Co₂ZnSn [P4/mmm] (spin-restricted) was studied in DFT-LDA, where its DOS within ~0.4 eV of EF equals 0.717 states/eV per atom.
Fe5B2Si [I4/mcm] (+1.5% uniaxial strain along [001], other dimensions held) was studied in DFT (PBEsol), where its DOS within ~0.4 eV of EF equals 0.857 states/eV per atom, its DOS spin polarization near EF equals -40.55 % and its highest spin moment of any atom equals 2.136 μ_B.
Within r2SCAN+rVV10, RuCo₂NiSi₈ [Cm] ([010]–[001] shear strain: +1.5%) is found to have a DOS within ~0.4 eV of EF of 0.329 states/eV per atom.
Within optB88-vdW, Ruddlesden–Popper bilayer strontium ruthenate [I4/mmm] is found to have a DOS within ~0.4 eV of EF of 0.442 states/eV per atom, a DOS spin polarization near EF of -23.45 % and a highest spin moment of any atom of 1.228 μ_B.
Within DFT (PBEsol), Mo4AlSe8 [F-43m] (started as F-43m) (remark: doubtful) is found to have a DOS within ~0.4 eV of EF of 0.379 states/eV per atom and a DOS spin polarization near EF of -22.49 %.
HfZr₃Cr₂N₆ [P3̄m1] was studied in WC, where its DOS within ~0.4 eV of EF equals 0.388 states/eV per atom, its DOS spin polarization near EF equals 25.76 % and its highest spin moment of any atom equals 2.179 μ_B.
Within DFT (PBE), Ca2Mn2N [P4/mmm] (-0.5% biaxial strain in the (001) plane) is found to have a DOS within ~0.4 eV of EF of 0.792 states/eV per atom, a strain energy per atom of 0.302 meV per atom and a mean biaxial stress (tension positive) of -0.551 GPa.
Within DFT (PBEsol), MnCoBi [Pnma] is found to have a DOS within ~0.4 eV of EF of 0.747 states/eV per atom, a DOS spin polarization near EF of -11.86 % and a highest spin moment of any atom of 3.361 μ_B.
NbTaV₂O₈ [Pm] (biaxially strained by +1.5% in the (001) plane, cell otherwise fixed) was studied in revPBE, where its DOS within ~0.4 eV of EF equals 0.371 states/eV per atom, its DOS spin polarization near EF equals 79.66 % and its highest spin moment of any atom equals 1.850 μ_B.
As₂Pb₂O₇ [Fd3̄m] was studied in SCAN (remark: doubtful: the average over energy may be far from the value at the Fermi level itself, and can even change the other way), where its DOS within ~0.4 eV of EF equals 0.302 states/eV per atom.
Within DFT (PBEsol), an isolated sheet of titanium ditelluride is found to have a DOS within ~0.4 eV of EF of 0.499 states/eV per atom.
Within DFT (PBEsol), RuTa2NbO8 [Cmmm] (on the lattice of RuIr2NbO8) is found to have a DOS within ~0.4 eV of EF of 0.319 states/eV per atom.
Cu₂SSe [P3m1] (biaxially strained by -3% in the (100) plane, cell otherwise fixed) was studied in DFT (PBEsol), where its DOS within ~0.4 eV of EF equals 0.330 states/eV per atom, its strain energy per atom equals 19.56 meV per atom and its mean biaxial stress (tension positive) equals -6.193 GPa.
FeCoSi₄ [R3̄m] was studied in DFT (r2SCAN), where its DOS within ~0.4 eV of EF equals 0.532 states/eV per atom.
W3SnS8 [Imm2] was studied in optB86b-vdW, where its DOS within ~0.4 eV of EF equals 0.198 states/eV per atom.
Within DFT (PBEsol), SiGe₅Sb₈ [Pm] is found to have a DOS within ~0.4 eV of EF of 0.373 states/eV per atom.